1. NbV$_{3}$(PO$_{4}$)$_{6}$ (No. 1): r2SCAN+U mean Bader basin volume (Nb) 8.8 Å³, mean Bader basin volume (V) 6.5 Å³, mean Bader basin volume (P) 2.8 Å³, mean Bader basin volume (O) 15.8 Å³
2. Ti$_{3}$Ta$_{2}$MoB$_{4}$ (No. 38): r2SCAN mean Bader basin volume (Ti) 9.8 Å³, mean Bader basin volume (Ta) 14.4 Å³, mean Bader basin volume (Mo) 14.8 Å³, mean Bader basin volume (B) 11.2 Å³